BLYP gives Sc3Rh2Au (P-3m1) (remark: doubtful: it includes the strain energy of another functional's geometry) a ΔE_mix vs. Pm3̄m ScRh and Pm3̄m ScAu of 36.78 meV per atom.